DFT results

## reaction Ru(acac)2(CO)2* → Ru(CH3C(O)CHC(CH2)O)(acac)(CO)2* + H* on Ru(0001) precovered with 12.6 Si per nm², 1.59 nm² cell, acac: acetylacetonate
harmonic transition-state theory on r²SCAN+rVV10//rev-vdW-DF2 results
remark: the same calculation in rev-vdW-DF2 missed its lab check on clean surfaces' barriers; the layer has a lower arrangement that the search missed; the barrier may be far too high, as the path may not begin at the reactant's lowest pose; the surface itself rearranges; the layer rearranges into a lower form than its reference; the search may have missed a lower arrangement of the layer; only an estimate, as no saddle converged; may be too fast, as any rise to the separated fragments isn't counted
log10 of the reaction probability per collision from the gas (300 °C): -2.5

## reaction MoCp(CO)2(NO)* → MoCp(CO)(NO)* + CO* on Mo(110) precovered with 11.4 H per nm², cell cross-section 1.75 nm^2
harmonic transition-state theory on RPBE//rev-vdW-DF2 results
remark: the barrier may be too high, as the path starts above the reactants' lowest state; may be too fast, as any rise to the separated fragments isn't counted
log10 of the reaction probability per collision from the gas (300 °C, if the layer doesn't block it): 0.0